Simulation summary

C24H22N2O4 (P-1), at 1.5 GPa | DFT-LDA | theoretical VBM–CBM gap: 1.34 eV
rhombohedral MgCd6S7 (R3m, #160) | r2SCAN+D4 | theoretical VBM–CBM gap: 1.74 eV
monoclinic ordered RbSr0.5Ca0.5As0.5P0.5 (Pm, #6) | TM | theoretical VBM–CBM gap: 1.21 eV
orthorhombic caesium lead bromide | B1WC | theoretical VBM–CBM gap: 3.75 eV
orthorhombic FeRu3 (Pmm2, #25) | HSE03 | theoretical VBM–CBM gap: 0.00 eV
hexagonal ordered In0.5Al0.5Sb (P63mc, #186) | HSE06+D3(BJ) | theoretical VBM–CBM gap: 0.00 eV
CuBr2 (Pa-3) | DFT-LDA | theoretical VBM–CBM gap: 0.00 eV
triclinic InAsS3Se (P1, #1) | mTASK | theoretical VBM–CBM gap: 2.85 eV
TaTcIrIn (P42/mmc) | LDA (VWN) | theoretical VBM–CBM gap: 0.00 eV
Rb4TeSSe4 (Cm), +1.6% biaxial strain in the (100) plane | HSE | theoretical VBM–CBM gap: 1.77 eV
tetragonal Pb2MnMoO6 (I4/m, #87) | MS0 (remark: doubtful) | theoretical VBM–CBM gap: 0.00 eV
rhombohedral SnB2ZrO6 (R-3, #148) | r²SCAN | theoretical VBM–CBM gap: 3.75 eV